{"compound": "fcc Ni", "system": "Ru-vacancy complex, in the lowest-lying minimum on its diffusion path", "method": "RPBE", "solute local moment [μB]": 0.9, "defect-induced change in total magnetic moment [μB]": -0.2}
{"compound": "hcp Co", "space_group": "P63/mmc", "system": "Ti on Co's site", "method": "RPBE", "solute local moment [μB]": -0.7, "defect-induced change in total magnetic moment [μB]": -4.5}